First-principles data

[GGA-PBEsol] rock-salt YN in Fm-3m (remark: doubtful: the gap is so narrow that the bands may be crossed or inverted): computed E_gap = 0.08 eV [measured: band gap 1.5 eV]
[GGA-PBEsol] B4P3Sb in Amm2: computed E_gap = 0.32 eV